Calculated properties

intermetallic SrAu10Bi (Pmmm) / r2SCAN / electrons per atom (filled shells, Au 5d) 9.8 / band centre from the Fermi level (filled shells, Au 5d) -4.32 eV / electrons per atom (filled shells, Bi 6s) 2.0 / band centre from the Fermi level (filled shells, Bi 6s) -10.94 eV / electrons per atom (filled shells, Bi 6p) 3.3 / band centre from the Fermi level (filled shells, Bi 6p) -2.55 eV
Ni3RhGe2 (nickel rhodium germanide) (Pmc2_1) / r2SCAN / absorption of a small sphere in water (400 to 700 nm) 15 μm²/μm³ / absorption of a small sphere in water (700 to 1350 nm) 4.5 μm²/μm³
intermetallic ScZr2In (P4/mmm) / r2SCAN / mean Bader basin volume (Sc) 13.5 Å³ / mean Bader basin volume (Zr) 22.5 Å³ / mean Bader basin volume (In) 31.4 Å³
HgNi2S3 (P-3m1) / r2SCAN / interband ε2 (3 eV) 10 / interband ε2 (5 eV) 6.9